* pristine GaAs (110) facet, surface Ga atom (bonded to 3 As, and to Cl of the adsorbate; 0.3 Å below the adsorbate-free surface's top heavy atom) beside the adsorbed product of the step TiCl4 → TiCl3* + Cl*, adsorption density 0.74 nm⁻²: r2SCAN ΔSCF on r2SCAN+rVV10 geometries (remark: its lab check passed, but had no case like this; the product may have lower forms) XPS chemical shift of Ga 2p3/2 from the substrate component 0.13 eV, Ga 2p3/2 initial-state shift vs. the substrate line -0.20 eV, final-state term of ΔE$_{B}$(Ga 2p3/2) relative to the substrate peak 0.33 eV
* bare β-Ga2O3(010), surface Ga atom (bonded to H and 3 O; 0.2 Å below the adsorbate-free surface's top heavy atom) beside reacted SiHMe3 (split into C3H9Si (on O) and H (on Ga)), coverage 0.73 per nm²: HSE06 ΔSCF on r2SCAN+rVV10 geometries (remark: its lab check passed, but had no case like this; the surface is metastable, as it has a lower form; other products may be lower) XPS chemical shift of Ga 2p3/2 from the substrate component -0.51 eV
* pristine GaN (10$\bar{1}$0) facet, surface Ga atom (bonded to 3 N, and to Ru of the adsorbate; 0.3 Å above the adsorbate-free surface's top heavy atom) beside intact adsorbed RuCp2, adsorption density 1.01 nm⁻²: HSE06 ΔSCF on r2SCAN+rVV10 geometries (remark: its lab check passed, but had no case like this; partly dissociated, with a bond stretched by over 18%) XPS chemical shift of Ga 2p3/2 from the substrate component -0.24 eV